First-principles data

Within DFT-PBE, CsK3Pt2C4 (cesium potassium platinum carbide) (P3m1) is found to have an electron effective mass m* of 0.31 m_e.